{"formula": "ThCSe", "sg": "C2/m", "xc": "the learned potential PET-MAD, at its own relaxed structure and not DFT's", "equilibrium volume predicted by a machine-learned interatomic potential [Å^3/atom]": 23.73, "MLIP formation energy (MLIP-relaxed structures) [eV atom⁻¹]": -1.194, "machine-learned force field energy above the hull of competing phases at MLFF-optimised geometries [meV/atom]": 153}
{"formula": "Ca2AlSbN4", "sg": "I-4", "xc": "r2SCAN+rVV10", "density ρ [g cm⁻³]": 4.22, "formation energy with respect to competing phases [meV/atom]": 46, "E_coh [eV atom⁻¹]": 4.71}
{"formula": "Cr(SO4)(OH)", "sg": "C2/c", "xc": "DFT (PBE)", "density ρ [g cm⁻³]": 3.13, "formation energy with respect to competing phases [meV/atom]": 0, "E_coh [eV atom⁻¹]": 4.58}
{"formula": "LaLuS3", "sg": "Cmcm", "xc": "DFT (r2SCAN)", "reaction energy for loss of solid sulfur [eV per S atom]": 2.59, "first-stage gravimetric sulfur release capacity [%]": 2.0}